First-principles data

HfN2Sc3Sn2 (P3m1) | MS2 | calculated band gap: 0.00 eV
Al2GaN6Sc3 (P3m1) | GW (G₀W₀@PBEsol) | calculated band gap: 4.16 eV
Sn2Ge2SSe3 (R3m), -1.5% uniaxial strain along [11-20] | PBEsol (remark: doubtful: it relaxed to a cell whose proportions differ from the given one's by over 8%) | volume: 23.3 Å³ per atom
ordered Mg0.25Zn0.75Se0.75Te0.25 (Amm2), -3% biaxial strain in the (001) plane | r²SCAN | static dielectric constant: 8.9
F6NaRh (R-3) | PBEsol | bulk modulus: 6 GPa
2H delafossite CuO2Y | PBEsol | elastic constant C33: 287.1 GPa | elastic constant C44: 13.36 GPa | Poisson's ratio (Hill average): 0.374
Ba2CoAuN (P4/mmm), at 3 GPa | SOGGA | density of states within about 0.2 eV of the Fermi level: 0.427 states/eV per atom
Ru3Zr5 (P4/mmm), on the lattice of Ti5Ru3 | MACE-MPA-0 (machine-learned potential) | lowest optical phonon at the zone centre (negative if imaginary): 74.62 cm⁻¹
AsB2Ga2N2Sb (Cm) | HISS | volume: 13.5 Å³ per atom
ordered Cd0.4Zn0.6S0.8Te0.2 (R3m) | PET-OMAD-S (machine-learned potential) | shear modulus (Hill average): 20.16 GPa | Young's modulus (Hill average): 54.42 GPa | elastic constant C11: 85.84 GPa | elastic constant C12: 46.28 GPa | elastic constant C13: 40.52 GPa | elastic constant C33: 121.2 GPa
BaPd2P2 (P4/mmm), on the lattice of CaPd2P2 | PBEsol | resistivity times mean free path, ρλ (along c): 18.63 10⁻¹⁶ Ω m²
Al2BiSb (P-4m2) | r²SCAN | volume: 30.8 Å³ per atom
GaNi2Pd (P4/mmm) | mBEEF | net magnetic moment: 0.25 μB per atom
S3SeSnZr (P3m1) | HSE06 | calculated band gap: 1.41 eV
BaGaPdSr (R3m), at 2 GPa | HSE06 | density of states within about 0.2 eV of the Fermi level: 0.823 states/eV per atom | mean Fermi velocity: 3.933 10⁵ m/s
Se2Te (P4_12_12) | PBEsol | volume: 29.3 Å³ per atom
InCdAs2 (P2/m) | LDA | density of states within about 0.2 eV of the Fermi level: 0.424 states/eV per atom | mean Fermi velocity: 6.981 10⁵ m/s
CsRbBi2F8 (C2) | r²SCAN (remark: doubtful) | hole mass (harmonic mean over directions): 2.275 m_e
Rb2NaTa3O9 (P-3m1) | PBEsol | lowest optical phonon at the zone centre (negative if imaginary): -62.23 cm⁻¹ | mean electronic relative permittivity: 5.557 | long-wavelength refractive index (mean over directions): 2.357 | birefringence (extraordinary less ordinary index): -0.002
CHf2N3Ti4 (C2) | PET-OMat-S (machine-learned potential) | transverse speed of sound in a polycrystal: 3.818 km/s | elastic Debye temperature: 541.4 K
Nb2Pd (I4/mcm), on the lattice of Nb2Ni | HSE12 (remark: without LO-TO splitting) | highest zone-center phonon frequency: 410 cm⁻¹
C2K2MgO6 (R-3m) | TPSS | calculated smallest direct gap: 4.339 eV
fergusonite lutetium orthoniobate (C2/c), +1.6% uniaxial strain along [100] | r²SCAN | static dielectric constant: 20.4 [measured: unstrained LuNbO4 (C2/c): static permittivity 17.4 (ceramic, microwave frequency (GHz))]
BrCl2Na (R-3m) | LDA | calculated band gap: 1.87 eV
GeMgS3Sn (P3m1) | PBEsol | shear modulus (Hill average): 38.93 GPa | Young's modulus (Hill average): 98.60 GPa | elastic constant C11: 118.2 GPa | elastic constant C12: 39.83 GPa | elastic constant C13: 51.54 GPa
Li4RaSb2 (R-3m), -0.5% biaxial strain in the (0001) plane | HSE06 (remark: without LO-TO splitting) | highest zone-center phonon frequency: 368 cm⁻¹
ordered In0.5Ga0.5P0.25As0.75 (R3m), +2% biaxial strain in the (10-10) plane | r²SCAN | volume: 25.6 Å³ per atom
Cu2MgS4Si (I-42m) | HSE06 | mean electron effective mass: 0.27 electron masses
BrClIY (C2) | r²SCAN+D3(BJ) | calculated band gap: 3.54 eV
Al2MgO6Si (R-3) | HSE06 | calculated band gap: 7.69 eV
TiIr2Au (P4/mmm) | PBEsol | resistivity times mean free path, ρλ (mean over directions): 10.56 10⁻¹⁶ Ω m² | resistivity times mean free path, ρλ (in the basal plane): 9.766 10⁻¹⁶ Ω m² | resistivity times mean free path, ρλ (along c): 12.62 10⁻¹⁶ Ω m² | Poisson's ratio (Hill average): 0.283 | longitudinal speed of sound in a polycrystal: 5.100 km/s | transverse speed of sound in a polycrystal: 2.804 km/s
3R-copper aluminum dioxide, +0.8% uniaxial strain along [11-20] | DD-RSH-CAM (remark: doubtful: the k-points may have missed a band edge, or a crossing of bands) | calculated band gap: 4.43 eV